DFT results

When Zn2NF (Pna21) is calculated with r2SCAN meta-GGA, the upper limit of the phonon spectrum is 809 cm^-1, the maximum longitudinal phonon frequency at the Gamma point is 809 cm^-1, the average phonon frequency is 291 cm^-1, the Debye characteristic temperature from the first moment of the phonon spectrum is 559 K, the max. phononic bandgap width is 171 cm^-1 and the zero-point vibrational energy is 54.2 meV per atom.
We ran r²SCAN+rVV10 on monoclinic BaSnS₂ (Pm) (at 300 K) and found that its phonon frequency at 50% of cumulative κ_lat (grain size 100 nm) is 58 cm^-1 and its phonon frequency at 90% of cumulative κ_lat (grain size 100 nm) is 155 cm^-1.